[r2SCAN] TbNiGe (terbium nickel germanide) (Pnma): 450 nm reflectance = 41 %, 550 nm reflectance = 43 %, 633 nm reflectance = 45 %, 650 nm reflectance = 46 %
[r²SCAN shifted to the HSE06 gap] Ba6Mg7H26 (barium magnesium hydride) (Immm): direct absorption onset at α = 1 μm⁻¹ = 4.32 eV, theoretical offset of the absorption onset above the band gap = 0.33 eV, direct absorption onset at α = 10 μm⁻¹ = 4.95 eV, α at 589 nm (direct transitions only) = 0.00 per μm, ideal solar cell efficiency η (thickness L = 0.5 μm, direct absorption) = 0.0 %
[r2SCAN] Sr2NiAs3 (strontium nickel arsenide) (Fmmm): imaginary part of the dielectric constant due to interband transitions at 0.5 eV = 31, imaginary part of the dielectric constant due to interband transitions at 0.75 eV = 13, imaginary part of the dielectric constant due to interband transitions at 1 eV = 12, imaginary part of the dielectric constant due to interband transitions at 1.25 eV = 9.6, imaginary part of the dielectric constant due to interband transitions at 1.5 eV = 11, imaginary part of the dielectric constant due to interband transitions at 2 eV = 13
[HSE06] C16H20N2O (C2): theoretical minimum direct energy gap = 4.50 eV, bandgap calculated with spin–orbit coupling (SOC) = 4.50 eV